DFT results

DFT (r2SCAN) gives CuPdNi2N [P4/mmm, tetragonal] a net magnetization of 0.21 T and an electron spin polarisation at ε_F of -50 %.

DFT (r2SCAN) predicts that InCaF6 [Fm-3m, cubic] has a net magnetization of 0.073 T and an electron spin polarisation at ε_F of -100 %.

r²SCAN+U gives CrLi4O4 [Cmcm, orthorhombic] a net magnetization of 0.27 T.

r²SCAN+U gives brackebuschite (Pb2MnV2O9H) a net magnetization of 0.24 T.